First-principles data

tetragonal zirconia (P42/nmc), under an applied pressure of 1.5 GPa | r²SCAN | lowest q = 0 optical phonon frequency ν_opt (minus sign if imaginary) 112.2 1/cm | mean high-frequency relative permittivity 5.085 | long-wavelength index of refraction (isotropic average) 2.255 | birefringence (ne − no) -0.125 [experiment: ZrO2 (phase not stated) at ambient pressure: size of the birefringence 0.07; ZrO2 (tetragonal, P42/nmc): refractive index 2.05 (film, visible region, approximate); ZrO2 (tetragonal, P42/nmc) at ambient pressure: electronic permittivity 4.9 (average over directions)]
tetragonal KScSn2O6 (P4/mmm) | SevenNet-l3i5 (machine-learned potential) | lowest q = 0 optical phonon frequency ν_opt (minus sign if imaginary) -259.7 1/cm
WMo3S6Se2 (Cm) | GFN1-xTB (tight binding) (remark: doubtful: it relaxed to a cell whose proportions differ from the given one's by over 8%) | lowest q = 0 optical phonon frequency ν_opt (minus sign if imaginary) 19.77 1/cm
trigonal MgBe2As2 (P-3m1) | revPBE | lowest q = 0 optical phonon frequency ν_opt (minus sign if imaginary) 93.36 1/cm
tetragonal ordered In0.5Al0.5P (P-4m2) | PW91 | lowest q = 0 optical phonon frequency ν_opt (minus sign if imaginary) 100.4 1/cm
MoSi2-type Au2Al (I4/mmm), under an applied pressure of 12 GPa | SevenNet-0 (machine-learned potential) | lowest q = 0 optical phonon frequency ν_opt (minus sign if imaginary) 67.99 1/cm
tetragonal InLiO (P4/mmm), under an applied pressure of 10 GPa | LDA | lowest q = 0 optical phonon frequency ν_opt (minus sign if imaginary) 70.08 1/cm
orthorhombic ordered GaP0.5As0.5 (Pmn21), biaxial ε∥ = +1%, (001) plane | r²SCAN | lowest q = 0 optical phonon frequency ν_opt (minus sign if imaginary) 80.21 1/cm | mean high-frequency relative permittivity 10.48 | long-wavelength index of refraction (isotropic average) 3.237